[DFT-HSE06] bixbyite indium oxide, Be-on-In substitution (BeIn), charge +1, spin 1, on the In site with 6 O at a mean 2.19 Å, about C1 symmetry, nucleus: In with 6 O at 2.12 to 2.27 Å, 2.23 Å from the atom with the most spin (remark: a lower, rearranged state exists): CQ(¹¹⁵In) = 130 MHz, η_EFG = 0.61, ∫(ρ↑ − ρ↓) dV over the atom's Voronoi cell = -0.006 electrons, s contribution to the site's PAW-sphere spin magnetisation = -0.003 electrons, Np↑ − Np↓ in the atom's PAW sphere = -0.006 electrons, atomic d spin population ρd (PAW sphere) = -0.001 electrons